DFT results

[r²SCAN] Tl₃CdNa₄ [P-4m2]: unscreened Drude plasma frequency ħω_p = 3.57 eV, minimum unscreened plasma energy over polarizations = 3.41 eV, energy of the lowest plasmon mode = 9.05 eV, plasmonic quality factor −ε_1/ε_2 at 633 nm = 0.37, total solar absorptance of an opaque surface = 37 %, visible light transmittance of a 10 nm film = 17 %
[r²SCAN+rVV10] LaY4Sb5 [Immm]: unscreened Drude plasma frequency ħω_p = 1.95 eV, energy of the lowest plasmon mode = 14.67 eV, total solar absorptance of an opaque surface = 60 %, visible light transmittance of a 10 nm film = 36 %, width of the hyperbolic frequency range = 0.00 eV, ⟨ε_2^inter⟩ (800–2500 nm) = 9.0
[r²SCAN] Al₇Ni₃ [Im-3m]: unscreened Drude plasma frequency ħω_p = 4.18 eV, energy of the lowest plasmon mode = 17.16 eV, total solar absorptance of an opaque surface = 40 %, visible light transmittance of a 10 nm film = 15 %, ⟨ε_2^inter⟩ (800–2500 nm) = 37
[r²SCAN] Bi₃ZnZr₅ [P6₃/mcm]: unscreened Drude plasma frequency ħω_p = 2.48 eV, minimum unscreened plasma energy over polarizations = 2.32 eV, energy of the lowest plasmon mode = 16.79 eV, total solar absorptance of an opaque surface = 46 %, visible light transmittance of a 10 nm film = 27 %, width of the hyperbolic frequency range = 0.00 eV
[r²SCAN] PtMg₃N [Pm-3m]: unscreened Drude plasma frequency ħω_p = 5.31 eV, energy of the lowest plasmon mode = 6.96 eV, total solar absorptance of an opaque surface = 46 %, visible light transmittance of a 10 nm film = 22 %, ⟨ε_2^inter⟩ (800–2500 nm) = 6.7
[r²SCAN] Au₂Zr [P6/mmm]: unscreened Drude plasma frequency ħω_p = 5.57 eV, minimum unscreened plasma energy over polarizations = 5.01 eV, energy of the lowest plasmon mode = 4.99 eV, extent of the optically clear region above the plasmon energy = 0.00 eV, plasmonic quality factor −ε_1/ε_2 at 633 nm = 0.23, total solar absorptance of an opaque surface = 39 %
[r²SCAN] Zn2Ga5 [C2/c]: unscreened Drude plasma frequency ħω_p = 9.28 eV, minimum unscreened plasma energy over polarizations = 7.93 eV, energy of the lowest plasmon mode = 13.53 eV, plasmonic quality factor −ε_1/ε_2 at 633 nm = 1.2, total solar absorptance of an opaque surface = 14 %, visible light transmittance of a 10 nm film = 10 %
[r²SCAN] Sn₂Mg₂LaCa [P-3m1]: unscreened Drude plasma frequency ħω_p = 3.25 eV, minimum unscreened plasma energy over polarizations = 1.45 eV, energy of the lowest plasmon mode = 12.21 eV, total solar absorptance of an opaque surface = 50 %, visible light transmittance of a 10 nm film = 26 %, width of the hyperbolic frequency range = 0.21 eV
[r²SCAN+rVV10] PuBr2 [P-3m1]: unscreened Drude plasma frequency ħω_p = 0.57 eV, minimum unscreened plasma energy over polarizations = 0.38 eV, energy of the lowest plasmon mode = 12.23 eV, total solar absorptance of an opaque surface = 73 %, visible light transmittance of a 10 nm film = 87 %, width of the hyperbolic frequency range = 0.00 eV
[r²SCAN+rVV10] NbTaCSe₂ [P3m1]: unscreened Drude plasma frequency ħω_p = 3.15 eV, minimum unscreened plasma energy over polarizations = 0.76 eV, energy of the lowest plasmon mode = 21.82 eV, total solar absorptance of an opaque surface = 52 %, visible light transmittance of a 10 nm film = 42 %, width of the hyperbolic frequency range = 0.00 eV
[r²SCAN] Al₂In₂Sr [I4/mmm]: unscreened Drude plasma frequency ħω_p = 4.47 eV, minimum unscreened plasma energy over polarizations = 2.43 eV, energy of the lowest plasmon mode = 11.79 eV, total solar absorptance of an opaque surface = 40 %, visible light transmittance of a 10 nm film = 13 %, width of the hyperbolic frequency range = 0.37 eV
[r²SCAN] Zn₂RhBaGe [P4/mmm]: unscreened Drude plasma frequency ħω_p = 3.34 eV, minimum unscreened plasma energy over polarizations = 3.02 eV, energy of the lowest plasmon mode = 12.19 eV, total solar absorptance of an opaque surface = 56 %, visible light transmittance of a 10 nm film = 29 %, width of the hyperbolic frequency range = 0.00 eV
[r²SCAN+rVV10] Bi₄InLa₂ [P-4m2]: unscreened Drude plasma frequency ħω_p = 4.11 eV, minimum unscreened plasma energy over polarizations = 1.28 eV, energy of the lowest plasmon mode = 12.51 eV, total solar absorptance of an opaque surface = 46 %, visible light transmittance of a 10 nm film = 21 %, width of the hyperbolic frequency range = 0.56 eV
[r²SCAN] Zn₃ScY₂ [P4/mmm]: unscreened Drude plasma frequency ħω_p = 4.03 eV, minimum unscreened plasma energy over polarizations = 3.47 eV, energy of the lowest plasmon mode = 12.91 eV, total solar absorptance of an opaque surface = 48 %, visible light transmittance of a 10 nm film = 26 %, width of the hyperbolic frequency range = 0.00 eV
[r²SCAN] Zn₅Pd₂Ba [Immm]: unscreened Drude plasma frequency ħω_p = 4.97 eV, minimum unscreened plasma energy over polarizations = 4.31 eV, energy of the lowest plasmon mode = 10.64 eV, plasmonic quality factor −ε_1/ε_2 at 633 nm = 1.6, total solar absorptance of an opaque surface = 24 %, visible light transmittance of a 10 nm film = 34 %
[r²SCAN] Pt₆Ca₂Ge [C2/m]: unscreened Drude plasma frequency ħω_p = 3.59 eV, minimum unscreened plasma energy over polarizations = 2.70 eV, energy of the lowest plasmon mode = 12.46 eV, plasmonic quality factor −ε_1/ε_2 at 633 nm = 0.39, total solar absorptance of an opaque surface = 38 %, visible light transmittance of a 10 nm film = 25 %